Relaxed structures from a DFT study of interstitial Ag in GaAlSb2 (P-4m2)

They can include metastable forms and reference structures, such as a clean host or a free molecule. Learned potentials proposed many of the starting structures, and made any amorphous part.

A periodic cell (AgAl12Ga12Sb24, charge +1), relaxed in r2SCAN+rVV10:
49
Lattice="-4.3383 -8.6766 -6.1288 4.3383 -8.6766 6.1288 -8.6766 4.3383 6.1288" pbc="T T T"
Al -6.532 -6.526 -3.059
Al -2.16 -10.919 -3.012
Al -2.172 -6.454 -3.015
Sb -6.455 -4.336 -1.561
Sb -2.171 -13.063 -1.486
Sb -6.513 -8.675 -1.517
Sb -2.163 -8.687 -1.504
Sb -2.162 -4.304 -1.489
Ga -8.606 -4.344 -0.053
Ga -4.354 -8.681 0.007
Ga -4.332 -4.341 0.026
Sb -0.019 -15.166 1.523
Sb -4.336 -10.846 1.519
Sb -0.004 -10.841 1.522
Sb -8.657 -6.54 1.521
Sb -4.333 -6.515 1.522
Sb -0.001 -6.512 1.525
Ag -10.835 -4.345 1.525
Sb -4.334 -2.168 1.524
Sb -0.008 -2.181 1.525
Sb -8.665 -2.149 1.518
Al -6.507 -10.824 3.05
Al -2.173 -10.824 3.059
Al -6.49 -6.495 3.074
Al -2.168 -6.508 3.066
Al -6.495 -2.187 3.076
Al -2.178 -2.159 3.084
Sb -6.507 -13.015 4.559
Sb -6.512 -8.671 4.59
Sb -2.171 -8.672 4.603
Sb 2.114 -8.684 4.568
Sb -6.491 -4.34 4.609
Sb -2.166 -4.339 4.593
Sb -6.506 -0.011 4.59
Ga -8.658 -8.657 6.127
Ga -4.348 -8.66 6.106
Ga -0.018 -8.678 6.142
Ga 4.269 -8.669 6.07
Ga -8.645 -4.334 6.134
Ga -4.322 -4.345 6.13
Ga -0.019 -4.335 6.137
Ga -8.65 -0.017 6.13
Ga -4.351 -0.027 6.116
Sb -4.335 -6.513 7.642
Sb -0.009 -6.506 7.645
Sb -4.337 -2.18 7.645
Al -6.504 -6.518 9.174
Al -2.173 -6.532 9.184
Al -6.505 -2.17 9.178

A periodic cell (AgAl12Ga12Sb24, charge -1), relaxed in r2SCAN+rVV10:
49
Lattice="-4.3383 -8.6766 -6.1288 4.3383 -8.6766 6.1288 -8.6766 4.3383 6.1288" pbc="T T T"
Al -2.174 -10.843 -3.05
Al -6.508 -6.522 -3.061
Al -2.193 -6.528 -3.05
Sb -6.455 -4.327 -1.584
Sb -2.209 -13.031 -1.529
Sb -6.45 -8.684 -1.522
Sb -2.198 -4.339 -1.525
Sb -2.176 -8.685 -1.447
Ga -0.022 -13.008 -0.033
Ga -8.596 -4.323 -0.007
Ga -4.35 -4.323 0.012
Ga -0.011 -0.013 -0.006
Ga -4.307 -8.691 0.097
Sb -0.031 -15.158 1.5
Sb 0.006 -10.856 1.483
Sb -8.661 -6.545 1.511
Sb -4.357 -6.475 1.542
Sb 0.009 -6.475 1.519
Ag -10.809 -4.35 1.539
Sb -4.339 -2.172 1.534
Sb -0.029 -2.239 1.51
Sb -8.68 -2.104 1.516
Sb -4.367 -10.895 1.554
Al -2.15 -10.832 3.027
Al -2.159 -6.487 3.049
Al -6.532 -10.853 3.067
Al 2.139 -10.865 3.063
Al -6.516 -6.504 3.084
Al 2.164 -6.509 3.07
Al -6.513 -2.162 3.06
Al -2.167 -2.179 3.079
Sb -6.48 -13.019 4.583
Sb -6.501 -8.681 4.602
Sb -2.115 -8.666 4.562
Sb 2.167 -8.692 4.559
Sb -6.515 -4.327 4.591
Sb -2.185 -4.345 4.621
Sb -6.509 0.005 4.586
Ga 0.038 -8.682 6.134
Ga -4.284 -8.642 6.101
Ga -4.359 -4.338 6.138
Ga -8.687 -0.023 6.097
Ga -4.307 -0.024 6.098
Ga -0.024 -4.366 6.152
Ga -8.647 -4.32 6.163
Sb -4.368 -6.498 7.646
Sb -4.353 -2.179 7.643
Sb -0.014 -6.52 7.668
Al -2.191 -6.507 9.177

A periodic cell (AgAl12Ga12Sb24, atomic moments summing to 0.4 μB), relaxed in r2SCAN+rVV10:
49
Lattice="-4.3383 -8.6766 -6.1288 4.3383 -8.6766 6.1288 -8.6766 4.3383 6.1288" pbc="T T T"
Al -6.514 -6.526 -3.066
Al -2.163 -10.884 -3.026
Al -2.18 -6.481 -3.023
Sb -6.442 -4.33 -1.584
Sb -2.191 -13.053 -1.502
Sb -6.483 -8.679 -1.52
Sb -2.166 -8.683 -1.483
Sb -2.175 -4.309 -1.5
Ga -4.33 -8.685 0.043
Ga -8.591 -4.338 -0.039
Ga -4.339 -4.329 0.02
Sb -0.017 -15.173 1.512
Sb -4.349 -10.868 1.533
Sb 0.005 -10.847 1.499
Sb -8.66 -6.539 1.514
Sb -4.342 -6.496 1.53
Sb 0.003 -6.494 1.52
Ag -10.829 -4.345 1.527
Sb -4.338 -2.168 1.532
Sb -0.012 -2.197 1.522
Sb -8.674 -2.137 1.518
Al -2.157 -10.825 3.039
Al 2.157 -10.856 3.054
Al -6.517 -10.842 3.059
Al -6.503 -6.502 3.075
Al -2.163 -6.5 3.059
Al 2.166 -6.508 3.058
Al -6.506 -2.175 3.069
Al -2.171 -2.167 3.08
Sb -6.493 -13.017 4.579
Sb -6.511 -8.677 4.595
Sb -2.154 -8.671 4.587
Sb 2.122 -8.684 4.561
Sb -6.5 -4.337 4.598
Sb -2.174 -4.342 4.605
Sb -6.51 -0.007 4.593
Ga -8.678 -8.671 6.118
Ga -4.327 -8.659 6.109
Ga -0.003 -8.68 6.14
Ga 4.286 -8.679 6.082
Ga -0.023 -4.351 6.147
Ga -8.647 -4.328 6.142
Ga -4.339 -4.344 6.132
Ga -8.666 -0.01 6.125
Ga -4.33 -0.024 6.111
Sb -4.348 -6.507 7.646
Sb -4.344 -2.182 7.645
Sb -0.013 -6.513 7.659
Al -2.181 -6.521 9.188

A periodic cell (AgAl12Ga12Sb24, charge +1), relaxed in r2SCAN+rVV10:
49
Lattice="-4.3383 -8.6766 -6.1288 4.3383 -8.6766 6.1288 -8.6766 4.3383 6.1288" pbc="T T T"
Al -6.507 -6.496 -3.052
Sb -2.191 -12.998 -1.569
Sb -6.548 -4.309 -1.552
Sb -6.547 -8.671 -1.541
Sb -2.172 -8.657 -1.546
Sb -2.15 -4.325 -1.545
Ga -4.359 -8.664 -0.057
Ga -4.349 -4.214 -0.1
Ga -8.683 -4.344 0.011
Ga -0.008 -4.329 0.012
Ga -0.168 -13.001 0.122
Sb -4.354 -10.91 1.413
Sb -4.37 -6.422 1.42
Sb -0.009 -15.208 1.536
Sb -0.026 -10.789 1.537
Sb -8.677 -6.515 1.515
Sb -0.017 -6.507 1.508
Sb -8.684 -2.167 1.506
Sb 0.001 -2.149 1.501
Sb -4.339 -2.174 1.562
Al -10.852 -6.476 3.044
Al -2.196 -6.524 3.042
Al -6.511 -10.815 3.058
Al -2.205 -10.796 3.066
Ag -4.347 -8.676 3.125
Al -6.52 -6.511 3.068
Al -10.843 -2.154 3.056
Al -6.534 -2.153 3.07
Al -2.147 -2.161 3.063
Sb -6.487 -12.991 4.586
Sb 2.199 -8.662 4.572
Sb -6.509 -4.331 4.588
Sb -2.229 -4.346 4.569
Sb -6.531 0.01 4.603
Sb -6.655 -8.665 4.691
Sb -2.055 -8.652 4.703
Ga -0.039 -4.449 6.025
Ga -8.655 -13.005 6.099
Ga -4.358 -8.666 6.138
Ga -8.682 -4.317 6.098
Ga -4.364 -4.321 6.137
Ga -4.365 0.009 6.119
Ga 0.154 -8.673 6.232
Sb -4.349 -6.491 7.639
Sb -4.34 -2.149 7.64
Sb -0.011 -6.49 7.687
Al -6.513 -6.5 9.181
Al -2.2 -6.498 9.205
Al -6.517 -2.16 9.168

A periodic cell (AgAl12Ga12Sb24, atomic moments summing to 0.5 μB), relaxed in r2SCAN+rVV10:
49
Lattice="-4.3383 -8.6766 -6.1288 4.3383 -8.6766 6.1288 -8.6766 4.3383 6.1288" pbc="T T T"
Al -2.236 -10.776 -3.052
Al -6.469 -6.561 -3.06
Al -2.211 -6.576 -3.1
Ag -4.358 -8.673 -3.036
Sb -2.202 -4.388 -1.604
Sb -2.178 -12.967 -1.55
Sb -6.491 -4.364 -1.545
Sb -6.653 -8.682 -1.406
Sb -2.065 -8.662 -1.4
Ga -4.318 -13.025 0.009
Ga -4.357 -8.67 0.027
Ga -8.667 -4.343 -0.027
Ga -4.32 -4.326 -0.021
Sb -0.015 -15.089 1.396
Sb -0.008 -2.264 1.399
Sb -4.334 -10.854 1.525
Sb 0.009 -10.853 1.544
Sb -4.34 -6.478 1.514
Sb -8.687 -2.19 1.512
Sb -4.318 -2.185 1.53
Sb -8.724 -6.457 1.563
Sb 0.009 -6.491 1.555
Al -6.509 -6.482 3.042
Al -6.503 -2.185 3.047
Al -6.499 -10.853 3.059
Al -2.174 -10.851 3.077
Al -2.181 -6.507 3.075
Al 2.161 -6.507 3.113
Al -2.131 -2.121 3.063
Sb -6.453 -8.658 4.543
Sb -6.505 -13.014 4.591
Sb -2.162 -8.68 4.606
Sb 2.132 -8.694 4.607
Sb -6.48 -4.335 4.605
Sb -2.129 -4.316 4.581
Sb -6.494 -0.012 4.565
Ga -8.633 -8.55 6.015
Ga -8.694 -0.126 6.007
Ga -4.328 -8.685 6.133
Ga -4.299 -4.348 6.11
Ga -0.01 -8.69 6.158
Ga -8.543 -4.329 6.245
Ga -4.478 -0.01 6.289
Sb -4.32 -6.509 7.639
Sb 0.025 -6.517 7.659
Sb -4.363 -2.232 7.701
Al -6.484 -6.515 9.187
Al -2.154 -6.501 9.185
Ga -4.354 -4.337 12.228

A periodic cell (AgAl12Ga12Sb24, atomic moments summing to 0.4 μB), relaxed in r2SCAN+rVV10 with forces of up to 0.16 eV/Å left:
49
Lattice="-4.3383 -8.6766 -6.1288 4.3383 -8.6766 6.1288 -8.6766 4.3383 6.1288" pbc="T T T"
Al -6.487 -6.546 -3.091
Sb -2.095 -12.998 -1.572
Sb -6.511 -4.366 -1.587
Sb -2.105 -8.676 -1.522
Sb -2.145 -4.347 -1.546
Sb -6.343 -8.649 -1.408
Ga -4.268 -12.925 -0.079
Ga -4.338 -4.43 -0.092
Ga -8.663 -8.666 0.018
Ga -8.639 -4.336 -0.013
Ga -4.155 -8.671 0.132
Ga -0.148 -4.352 0.196
Sb -4.317 -2.232 1.431
Sb 0.034 -15.195 1.507
Sb -4.29 -10.86 1.545
Sb 0.054 -10.847 1.51
Sb -8.647 -6.487 1.519
Sb -8.634 -2.189 1.528
Sb 0.003 -6.573 1.588
Sb -4.293 -6.485 1.552
Sb -0.013 -2.114 1.566
Al -10.814 -6.491 3.05
Al -6.476 -10.852 3.07
Al -2.11 -10.845 3.059
Al -6.482 -6.51 3.071
Al -2.152 -6.499 3.121
Al -10.809 -2.179 3.057
Al -6.461 -2.118 3.075
Al -2.188 -2.096 3.084
Ag -4.367 0 3.234
Sb -6.461 -13.044 4.577
Sb -6.461 -8.683 4.605
Sb -2.166 -8.689 4.606
Sb 2.214 -8.674 4.579
Sb -6.437 -4.32 4.58
Sb -2.137 -4.285 4.587
Sb -6.678 -0.01 4.748
Ga -8.631 -13.015 6.1
Ga -8.631 -8.68 6.127
Ga 0.029 -8.676 6.09
Ga -8.603 -4.344 6.114
Ga -4.285 -4.347 6.133
Ga -4.307 -8.694 6.156
Sb 0.027 -6.448 7.561
Sb -4.297 -2.173 7.645
Sb -4.285 -6.518 7.651
Al -2.117 -6.577 9.207
Al -6.456 -6.506 9.186
Al -6.459 -2.166 9.186

A periodic cell (AgAl12Ga12Sb24, charge +1), relaxed in r2SCAN+rVV10 with forces of up to 0.19 eV/Å left:
49
Lattice="-4.3383 -8.6766 -6.1288 4.3383 -8.6766 6.1288 -8.6766 4.3383 6.1288" pbc="T T T"
Al -6.448 -6.52 -3.058
Al -2.16 -10.805 -3.041
Ag -4.339 -8.645 -3.004
Sb -2.157 -12.999 -1.54
Sb -2.17 -4.362 -1.55
Sb -6.451 -4.346 -1.53
Sb -6.597 -8.67 -1.421
Sb -2.036 -8.666 -1.401
Ga -4.292 -13.028 0.026
Ga -4.319 -8.677 0.042
Ga -8.619 -4.34 -0.012
Ga -4.308 -4.316 0.014
Sb 0.041 -15.099 1.415
Sb 0.042 -2.23 1.432
Sb -4.293 -10.857 1.53
Sb -4.296 -6.487 1.52
Sb -8.636 -2.184 1.52
Sb -4.283 -2.159 1.536
Sb 0.05 -10.848 1.571
Sb -8.656 -6.467 1.562
Sb 0.048 -6.506 1.574
Al -6.457 -10.842 3.073
Al -2.141 -10.839 3.088
Al -6.458 -6.512 3.061
Al -2.146 -6.508 3.085
Al -10.815 -2.207 3.057
Al -6.465 -2.17 3.06
Al -2.114 -2.143 3.081
Sb -6.446 -13.011 4.595
Sb -6.438 -8.673 4.597
Sb -2.134 -8.675 4.618
Sb 2.185 -8.694 4.603
Sb -6.423 -4.337 4.585
Sb -2.093 -4.326 4.598
Sb -6.488 0.008 4.579
Ga -8.639 -8.548 6.04
Ga -8.636 -13.004 6.076
Ga 0.032 -8.682 6.14
Ga -4.261 -4.345 6.114
Ga -8.669 -0.113 6.056
Ga -4.291 -8.683 6.15
Ga -8.475 -4.337 6.229
Ga -4.462 0.007 6.261
Sb -4.277 -6.506 7.641
Sb 0.063 -6.522 7.659
Sb -4.296 -2.203 7.675
Al -6.428 -6.519 9.197
Al -2.114 -6.489 9.184
Al -6.452 -2.177 9.224

A periodic cell (AgAl12Ga12Sb24, atomic moments summing to 0.4 μB), relaxed in r2SCAN+rVV10:
49
Lattice="-4.3383 -8.6766 -6.1288 4.3383 -8.6766 6.1288 -8.6766 4.3383 6.1288" pbc="T T T"
Al -6.581 -6.414 -3.057
Sb -6.519 -8.605 -1.553
Sb -2.114 -8.635 -1.586
Sb -2.159 -12.993 -1.545
Sb -2.141 -4.312 -1.522
Sb -6.415 -4.296 -1.412
Ga -4.298 -8.534 -0.116
Ga -8.655 -8.661 0.01
Ga -8.703 -4.307 0.023
Ga -4.214 -4.307 0.106
Ga -0.16 0.009 0.174
Sb -4.357 -10.74 1.391
Sb -0.007 -10.847 1.507
Sb -8.67 -6.49 1.525
Sb -4.332 -6.493 1.537
Sb 0.022 -6.489 1.508
Sb -8.676 -2.119 1.516
Sb -4.335 -2.13 1.547
Sb -0.051 -15.111 1.567
Sb -0.029 -2.215 1.578
Al -2.21 -10.886 3.018
Al -2.146 -6.49 3.048
Al -10.847 -2.12 3.042
Ag -4.398 -12.999 3.101
Al -6.462 -10.884 3.069
Al -10.836 -6.49 3.058
Al -6.51 -6.49 3.075
Al -6.518 -2.143 3.075
Al -2.186 -2.146 3.111
Sb -2.206 -8.698 4.516
Sb -6.486 -8.683 4.58
Sb 2.178 -8.666 4.566
Sb -6.496 -4.318 4.604
Sb -2.207 -4.335 4.601
Sb -6.467 0.049 4.581
Sb -6.673 -12.995 4.736
Ga -0.026 -8.778 6.001
Ga -8.661 -8.664 6.099
Ga -4.318 -8.642 6.109
Ga -8.663 -4.326 6.129
Ga -0.012 -4.318 6.084
Ga -8.636 0.011 6.11
Ga -4.346 -4.329 6.158
Sb -0.012 -6.577 7.525
Sb -4.316 -6.5 7.658
Sb -4.306 -2.155 7.658
Al -6.502 -6.501 9.175
Al -2.132 -6.431 9.197
Al -6.486 -2.142 9.181

A periodic cell (AgAl12Ga12Sb24, charge -1), relaxed in r2SCAN+rVV10 with forces of up to 0.10 eV/Å left:
49
Lattice="-4.3383 -8.6766 -6.1288 4.3383 -8.6766 6.1288 -8.6766 4.3383 6.1288" pbc="T T T"
Al -2.277 -10.831 -3.141
Al -6.558 -6.49 -3.094
Al -2.281 -6.516 -3.133
Sb -2.33 -8.678 -1.68
Sb -2.188 -12.955 -1.554
Sb -6.582 -8.665 -1.567
Sb -2.237 -4.38 -1.559
Sb -6.576 -4.338 -1.536
Ag -0.169 -8.676 -0.19
Ga -4.389 -8.677 -0.085
Ga -4.332 -12.979 -0.017
Ga -0.031 -12.986 -0.037
Ga -4.396 -4.35 -0.017
Ga -8.739 -4.318 -0.008
Ga -0.079 -4.33 -0.046
Sb -0.085 -15.147 1.443
Sb -0.068 -2.157 1.418
Sb -0.064 -10.896 1.52
Sb -4.363 -10.813 1.493
Sb -8.73 -6.482 1.51
Sb -4.367 -6.534 1.479
Sb -0.056 -6.441 1.497
Sb -8.735 -2.15 1.509
Sb -4.389 -2.167 1.489
Al -6.53 -10.802 3.031
Al -6.523 -6.479 3.024
Al -2.192 -6.491 3.035
Al -6.542 -2.133 3.031
Al -2.202 -2.143 3.007
Al 2.107 -10.88 3.061
Al -2.198 -10.847 3.061
Al 2.103 -6.452 3.057
Sb -6.462 -4.301 4.509
Sb -2.117 -4.308 4.543
Sb -6.557 -12.974 4.565
Sb -2.189 -8.66 4.578
Sb 2.099 -8.665 4.593
Sb -6.538 -8.64 4.572
Sb -6.574 0.031 4.571
Ga -4.272 -4.282 6.05
Ga -4.363 -8.673 6.096
Ga -0.037 -8.662 6.144
Ga 4.28 -8.646 6.086
Ga -4.4 0.051 6.091
Ga -6.792 -4.325 7.459
Sb -4.371 -6.491 7.603
Sb -0.052 -6.474 7.629
Sb -4.369 -2.101 7.625
Al -2.219 -6.474 9.172

A periodic cell (AgAl24Ga24Sb48, atomic moments summing to 0.5 μB), relaxed in r2SCAN+rVV10:
97
Lattice="8.6766 0 -12.2576 4.3383 13.0149 -6.1288 8.6766 4.3383 12.2576" pbc="T T T"
Sb 10.845 8.672 -13.78
Sb 10.845 13.015 -13.769
Sb 15.184 13.011 -13.744
Ga 13.006 8.668 -12.25
Ga 12.996 13.01 -12.232
Sb 8.655 2.202 -10.735
Sb 8.681 6.516 -10.734
Sb 13.016 6.511 -10.724
Sb 8.682 10.847 -10.737
Sb 13.022 10.837 -10.727
Sb 17.357 15.192 -10.728
Al 10.846 2.215 -9.156
Al 10.847 6.518 -9.201
Al 10.852 10.828 -9.211
Al 15.193 10.84 -9.19
Al 15.19 15.182 -9.191
Sb 6.507 4.342 -7.654
Sb 6.509 8.664 -7.657
Sb 10.855 8.683 -7.655
Sb 6.51 13.012 -7.687
Sb 10.921 13.018 -7.697
Sb 15.201 13.014 -7.655
Sb 10.848 4.377 -7.626
Sb 15.192 8.676 -7.648
Ga 8.767 13.014 -6.189
Ga 8.668 4.34 -6.124
Ga 13.028 4.34 -6.12
Ga 8.68 8.65 -6.149
Ga 13.022 8.671 -6.134
Ga 13.047 13.014 -6.126
Ga 17.36 13.008 -6.131
Sb 4.343 2.169 -4.608
Sb 8.684 2.182 -4.601
Sb 4.343 6.5 -4.606
Sb 8.675 6.509 -4.595
Sb 13.014 6.514 -4.603
Sb 4.322 10.819 -4.607
Sb 8.705 10.819 -4.609
Sb 13.021 10.846 -4.614
Sb 17.349 10.846 -4.608
Ag 6.522 13.011 -4.598
Sb 13.023 15.188 -4.607
Sb 17.352 15.181 -4.607
Al 6.514 2.183 -3.082
Al 6.507 6.493 -3.071
Al 10.847 6.504 -3.064
Al 15.182 6.52 -3.08
Al 15.184 10.848 -3.071
Al 15.187 15.182 -3.064
Al 6.513 10.786 -3.028
Al 10.871 10.847 -3.048
Al 10.869 15.178 -3.048
Al 19.507 15.187 -3.05
Sb 15.122 4.341 -1.562
Sb 6.516 4.337 -1.524
Sb 10.837 4.339 -1.526
Sb 2.169 4.35 -1.528
Sb 6.511 8.635 -1.489
Sb 10.847 8.672 -1.519
Sb 15.176 8.682 -1.532
Sb 10.852 13.016 -1.51
Sb 15.188 13.016 -1.528
Ga 17.279 4.337 -0.052
Ga 8.679 4.339 0.002
Ga 12.991 4.334 0.006
Ga 4.341 4.36 -0.019
Ga 8.689 8.666 0.015
Ga 13.017 8.677 -0.002
Ga 17.351 8.698 -0.022
Ga 8.697 13.011 0.021
Ga 13.027 13.011 -0.001
Ga 17.353 13.013 -0.005
Ga 17.348 17.349 -0.001
Sb 4.364 2.2 1.523
Sb 8.683 6.504 1.535
Sb 13.008 6.512 1.521
Sb 8.686 10.84 1.534
Sb 13.012 10.849 1.521
Sb 13.015 15.187 1.519
Al 6.513 6.509 3.066
Al 10.848 6.501 3.068
Al 15.162 6.499 3.076
Al 10.852 10.839 3.066
Al 15.183 10.838 3.052
Al 10.849 15.169 3.052
Al 15.186 15.156 3.052
Sb 6.51 4.344 4.607
Sb 10.846 4.338 4.605
Sb 10.849 8.674 4.604
Sb 10.843 13.015 4.601
Ga 8.68 4.334 6.124
Ga 8.684 8.673 6.127
Ga 13.015 8.669 6.123
Ga 13.018 12.99 6.11
Sb 8.676 6.506 7.648
Al 10.847 6.527 9.182
Al 10.844 10.847 9.181

A periodic cell (AgAl24Ga24Sb48, charge +1), relaxed in r2SCAN+rVV10:
97
Lattice="8.6766 0 -12.2576 4.3383 13.0149 -6.1288 8.6766 4.3383 12.2576" pbc="T T T"
Sb 10.847 8.676 -13.784
Sb 10.835 13.014 -13.777
Sb 15.182 13.012 -13.757
Ga 12.988 13.01 -12.25
Ga 13.001 8.672 -12.247
Sb 8.655 2.202 -10.738
Sb 8.677 6.513 -10.738
Sb 13.015 6.505 -10.729
Sb 8.678 10.84 -10.741
Sb 13.019 10.841 -10.735
Sb 17.349 15.184 -10.736
Al 10.843 6.521 -9.201
Al 10.845 10.83 -9.207
Al 15.186 10.846 -9.191
Al 15.183 15.181 -9.192
Al 10.845 2.242 -9.145
Sb 6.507 4.339 -7.654
Sb 6.505 8.667 -7.663
Sb 10.85 8.679 -7.652
Sb 15.185 8.675 -7.656
Sb 6.503 13.016 -7.703
Sb 10.898 13.015 -7.69
Sb 15.192 13.014 -7.652
Sb 10.844 4.386 -7.616
Ga 8.67 8.65 -6.151
Ga 8.746 13.013 -6.19
Ga 8.661 4.338 -6.118
Ga 13.031 4.342 -6.118
Ga 13.02 8.675 -6.133
Ga 13.034 13.015 -6.118
Ga 17.358 13.011 -6.127
Sb 4.338 2.17 -4.614
Sb 8.68 2.167 -4.609
Sb 4.339 6.502 -4.61
Sb 8.674 6.506 -4.601
Sb 13.014 6.513 -4.605
Sb 4.32 10.819 -4.606
Sb 8.695 10.813 -4.611
Sb 13.017 10.841 -4.609
Sb 17.353 10.843 -4.609
Ag 6.511 13.013 -4.59
Sb 13.018 15.186 -4.605
Sb 17.35 15.178 -4.605
Al 6.506 2.183 -3.08
Al 6.504 6.494 -3.072
Al 10.846 6.508 -3.065
Al 15.186 6.527 -3.076
Al 10.862 10.846 -3.053
Al 15.185 10.848 -3.068
Al 10.861 15.18 -3.052
Al 15.184 15.184 -3.061
Al 19.506 15.188 -3.051
Al 6.509 10.768 -3.015
Sb 15.127 4.338 -1.561
Sb 2.169 4.347 -1.535
Sb 6.512 4.335 -1.525
Sb 10.838 4.338 -1.528
Sb 6.509 8.626 -1.484
Sb 10.848 8.674 -1.523
Sb 15.18 8.682 -1.525
Sb 10.855 13.013 -1.523
Sb 15.187 13.014 -1.527
Ga 17.276 4.343 -0.057
Ga 8.677 4.337 0.002
Ga 12.991 4.335 0.013
Ga 4.335 4.364 -0.024
Ga 8.693 8.671 0.016
Ga 13.016 8.675 0.002
Ga 17.357 8.705 -0.023
Ga 8.7 13.014 0.005
Ga 13.025 13.008 -0.001
Ga 17.355 13.014 -0.008
Ga 17.344 17.35 0.004
Sb 4.357 2.199 1.518
Sb 8.68 6.5 1.528
Sb 13.011 6.507 1.524
Sb 8.675 10.846 1.523
Sb 13.013 10.843 1.521
Sb 13.014 15.18 1.513
Al 15.183 15.159 3.046
Al 6.51 6.506 3.064
Al 10.846 6.507 3.069
Al 15.167 6.503 3.078
Al 10.846 10.841 3.062
Al 15.183 10.837 3.053
Al 10.848 15.164 3.052
Sb 6.511 4.339 4.605
Sb 10.847 4.338 4.604
Sb 10.847 8.676 4.604
Sb 10.845 13.007 4.603
Ga 8.682 4.337 6.125
Ga 8.679 8.679 6.122
Ga 13.015 8.675 6.122
Ga 13.019 12.993 6.111
Sb 8.674 6.51 7.641
Al 10.843 6.532 9.172
Al 10.845 10.854 9.182

A periodic cell (AgAl24Ga24Sb48, charge -1), relaxed in r2SCAN+rVV10:
97
Lattice="8.6766 0 -12.2576 4.3383 13.0149 -6.1288 8.6766 4.3383 12.2576" pbc="T T T"
Al 10.854 6.519 -15.315
Al 10.852 10.851 -15.322
Sb 10.846 8.686 -13.78
Sb 10.856 13.017 -13.781
Sb 15.175 13.028 -13.814
Ga 8.695 4.338 -12.273
Ga 8.688 8.668 -12.261
Ga 13.032 8.684 -12.278
Ga 8.69 12.985 -12.255
Ga 13.029 13.009 -12.266
Sb 8.684 2.168 -10.762
Sb 8.686 6.505 -10.751
Sb 13.021 6.521 -10.747
Sb 8.677 10.82 -10.738
Sb 13.014 10.844 -10.742
Sb 17.369 15.19 -10.746
Al 6.532 2.165 -9.203
Al 10.852 2.171 -9.225
Al 6.531 6.51 -9.195
Al 10.855 6.515 -9.213
Al 6.515 10.84 -9.192
Al 10.846 10.842 -9.199
Al 15.181 10.845 -9.202
Al 15.21 15.174 -9.191
Sb 6.571 4.334 -7.708
Sb 10.945 4.34 -7.695
Sb 10.822 8.674 -7.664
Sb 15.132 8.676 -7.658
Sb 6.505 8.675 -7.649
Sb 6.509 13.005 -7.65
Sb 10.869 12.993 -7.64
Sb 15.194 13.005 -7.648
Ga 8.777 4.34 -6.192
Ga 13.073 4.34 -6.14
Ga 4.337 8.701 -6.126
Ga 8.674 8.684 -6.13
Ga 12.978 8.666 -6.139
Ga 4.348 13.014 -6.135
Ga 8.689 13.003 -6.138
Ga 13.026 12.989 -6.119
Ga 17.366 13.005 -6.126
Ga 6.234 4.331 -4.801
Sb 4.311 2.1 -4.604
Sb 8.712 2.157 -4.613
Sb 8.713 6.519 -4.609
Sb 13.032 6.501 -4.61
Sb 4.305 6.569 -4.603
Sb 8.684 10.846 -4.601
Sb 13.026 10.825 -4.598
Sb 17.365 10.827 -4.614
Sb 4.337 10.864 -4.609
Sb 13.032 15.164 -4.607
Sb 17.36 15.181 -4.608
Al 6.499 2.142 -3.064
Al 2.18 2.154 -3.06
Al 6.499 6.511 -3.067
Al 10.87 6.511 -3.058
Al 15.205 6.506 -3.073
Al 6.508 10.847 -3.073
Al 10.855 10.839 -3.061
Al 15.202 10.837 -3.067
Al 10.864 15.178 -3.067
Al 15.195 15.18 -3.057
Sb 2.188 4.335 -1.534
Sb 6.498 4.323 -1.494
Sb 10.847 4.333 -1.526
Sb 15.188 4.338 -1.528
Sb 6.531 8.689 -1.528
Sb 10.857 8.677 -1.511
Sb 15.194 8.672 -1.523
Sb 10.857 13.011 -1.524
Sb 15.189 13.006 -1.522
Ga 4.336 4.334 0.022
Ga 8.669 4.315 -0.004
Ga 13.019 4.344 0.001
Ga 8.681 8.692 0.004
Ga 13.028 8.676 0.013
Ga 8.66 13.039 -0.038
Ga 13.023 13.003 0.01
Sb 4.355 2.151 1.519
Sb 8.665 6.488 1.481
Sb 13.015 6.507 1.537
Sb 13.014 10.841 1.544
Sb 8.654 10.888 1.485
Sb 13.025 15.184 1.521
Al 6.515 6.515 3.048
Al 10.805 6.512 3.033
Al 10.798 10.849 3.034
Al 10.854 15.179 3.063
Sb 10.69 8.679 4.485
Sb 6.552 4.343 4.59
Sb 10.87 4.346 4.59
Sb 10.851 13.008 4.597
Ag 12.836 8.673 5.979
Ga 8.712 4.341 6.122
Ga 8.637 8.673 6.085
Sb 8.692 6.517 7.638

A periodic cell (AgAl12Ga12Sb24, charge +1), relaxed in r2SCAN+rVV10:
49
Lattice="-4.3383 -8.6766 -6.1288 4.3383 -8.6766 6.1288 -8.6766 4.3383 6.1288" pbc="T T T"
Al -2.188 -10.826 -3.061
Ag -4.333 -8.673 -3.053
Al -6.505 -6.517 -3.063
Al -2.182 -6.537 -3.081
Sb -2.211 -4.361 -1.553
Sb -2.195 -13.005 -1.541
Sb -6.5 -4.344 -1.534
Sb -6.62 -8.676 -1.441
Sb -2.059 -8.678 -1.429
Ga -4.341 -8.679 0.026
Ga -8.668 -4.338 -0.017
Ga -4.35 -4.323 0.006
Sb -0.012 -15.093 1.421
Sb -0.003 -2.255 1.421
Sb -4.336 -10.859 1.52
Sb -8.685 -6.477 1.542
Sb -4.335 -6.491 1.51
Sb -8.682 -2.184 1.514
Sb -4.327 -2.161 1.519
Sb 0.008 -10.852 1.561
Sb 0.007 -6.505 1.568
Al -6.505 -2.177 3.044
Al -6.498 -10.85 3.064
Al -2.184 -10.844 3.077
Al -6.495 -6.511 3.057
Al -2.189 -6.508 3.078
Al -2.159 -2.158 3.064
Sb -6.497 -13.013 4.597
Sb -6.473 -8.677 4.584
Sb -2.173 -8.677 4.606
Sb 2.146 -8.69 4.598
Sb -6.471 -4.338 4.582
Sb -2.144 -4.33 4.596
Sb -6.517 0.001 4.563
Ga -8.669 -8.552 6.028
Ga -8.699 -0.128 6.033
Ga -4.33 -8.682 6.142
Ga -0.011 -8.679 6.13
Ga -4.311 -4.347 6.114
Ga 0.001 -4.349 6.143
Ga -8.528 -4.337 6.225
Ga -4.478 0.001 6.235
Sb -4.326 -6.509 7.639
Sb 0.007 -6.52 7.65
Sb -4.337 -2.201 7.665
Al -6.477 -6.517 9.195
Al -2.165 -6.489 9.181
Al -6.49 -2.175 9.216
Ga -4.345 -4.333 12.216
